DFT results

1. SmSF (space group #129): r²SCAN Wulff-averaged surface energy 0.76 J/m2, largest {hkl} Wulff area fraction 36 %, flatness of the equilibrium crystal habit 1.35, crystal elongation from the Wulff construction 1, equilibrium crystal shape (ECS) sphericity Ψ 0.90, formation energy E_f of 5 nm NPs -3.269 eV/atom
2. Na2ThP2 (space group #164), face: (0 0 1): GGA-PBE Wulff-averaged surface energy 0.33 J/m2, largest {hkl} Wulff area fraction 54 %, flatness of the equilibrium crystal habit 2.7, crystal elongation from the Wulff construction 1, equilibrium crystal shape (ECS) sphericity Ψ 0.72, formation energy E_f of 5 nm NPs -0.795 eV/atom
3. CaSO4 (space group #121): r²SCAN Wulff-averaged surface energy 0.38 J/m2, largest {hkl} Wulff area fraction 73 %, flatness of the equilibrium crystal habit 1, crystal elongation from the Wulff construction 1.32, equilibrium crystal shape (ECS) sphericity Ψ 0.80, formation energy E_f of 5 nm NPs -2.327 eV/atom
4. Si6P2S (space group #51): r²SCAN Wulff-averaged surface energy 0.77 J/m2, largest {hkl} Wulff area fraction 35 %, flatness of the equilibrium crystal habit 1.33, crystal elongation from the Wulff construction 1.17, equilibrium crystal shape (ECS) sphericity Ψ 0.90, formation energy E_f of 5 nm NPs 0.007 eV/atom
5. TmBO3 (space group #63): r²SCAN Wulff-averaged surface energy 1.04 J/m2, largest {hkl} Wulff area fraction 48 %, flatness of the equilibrium crystal habit 1.02, crystal elongation from the Wulff construction 1.99, equilibrium crystal shape (ECS) sphericity Ψ 0.86, formation energy E_f of 5 nm NPs -3.337 eV/atom
6. Si7P6S2 (space group #10): r²SCAN Wulff-averaged surface energy 0.45 J/m2, largest {hkl} Wulff area fraction 38 %, flatness of the equilibrium crystal habit 1.21, crystal elongation from the Wulff construction 2.24, equilibrium crystal shape (ECS) sphericity Ψ 0.80, formation energy E_f of 5 nm NPs -0.148 eV/atom
7. KBaMgF5 (space group #129): r²SCAN Wulff-averaged surface energy 0.38 J/m2, largest {hkl} Wulff area fraction 49 %, flatness of the equilibrium crystal habit 2.17, crystal elongation from the Wulff construction 1, equilibrium crystal shape (ECS) sphericity Ψ 0.80, formation energy E_f of 5 nm NPs -3.723 eV/atom
8. Cs2ZnF4 (space group #139): r²SCAN Wulff-averaged surface energy 0.19 J/m2, largest {hkl} Wulff area fraction 62 %, flatness of the equilibrium crystal habit 2.93, crystal elongation from the Wulff construction 1, equilibrium crystal shape (ECS) sphericity Ψ 0.72, formation energy E_f of 5 nm NPs -2.803 eV/atom
9. Ca2MnIrSi2 (space group #115): r²SCAN Wulff-averaged surface energy 0.84 J/m2, largest {hkl} Wulff area fraction 48 %, flatness of the equilibrium crystal habit 2.23, crystal elongation from the Wulff construction 1, equilibrium crystal shape (ECS) sphericity Ψ 0.84, formation energy E_f of 5 nm NPs -0.522 eV/atom
10. Si2ON2 (space group #36): r²SCAN Wulff-averaged surface energy 2.32 J/m2
11. LiAl3Ti2O9 (space group #147): GGA-PBEsol Wulff-averaged surface energy 0.74 J/m2, largest {hkl} Wulff area fraction 64 %, flatness of the equilibrium crystal habit 3.68, crystal elongation from the Wulff construction 1, equilibrium crystal shape (ECS) sphericity Ψ 0.70, formation energy E_f of 5 nm NPs -2.917 eV/atom
12. wakefieldite-(Nd) (NdVO4): GGA-PBEsol Wulff-averaged surface energy 0.66 J/m2, largest {hkl} Wulff area fraction 71 %, flatness of the equilibrium crystal habit 1, crystal elongation from the Wulff construction 1.97, equilibrium crystal shape (ECS) sphericity Ψ 0.82, formation energy E_f of 5 nm NPs -2.953 eV/atom
13. rock-salt YN: r²SCAN Wulff-averaged surface energy 1.13 J/m2, largest {hkl} Wulff area fraction 100 %, flatness of the equilibrium crystal habit 1, crystal elongation from the Wulff construction 1, equilibrium crystal shape (ECS) sphericity Ψ 0.81, formation energy E_f of 5 nm NPs -1.805 eV/atom
14. YMo6Se8 (space group R-3): r²SCAN Wulff-averaged surface energy 0.42 J/m2, largest {hkl} Wulff area fraction 71 %, flatness of the equilibrium crystal habit 1, crystal elongation from the Wulff construction 1.2, equilibrium crystal shape (ECS) sphericity Ψ 0.87, formation energy E_f of 5 nm NPs -0.765 eV/atom
15. LaTi3PbBi3 (space group #69): r²SCAN Wulff-averaged surface energy 0.64 J/m2, largest {hkl} Wulff area fraction 54 %, flatness of the equilibrium crystal habit 2.4, crystal elongation from the Wulff construction 1.03, equilibrium crystal shape (ECS) sphericity Ψ 0.80, formation energy E_f of 5 nm NPs -0.328 eV/atom
16. LaDy3V4O16 (space group #115): r²SCAN Wulff-averaged surface energy 0.74 J/m2, largest {hkl} Wulff area fraction 67 %, flatness of the equilibrium crystal habit 1, crystal elongation from the Wulff construction 1.74, equilibrium crystal shape (ECS) sphericity Ψ 0.84, formation energy E_f of 5 nm NPs -3.203 eV/atom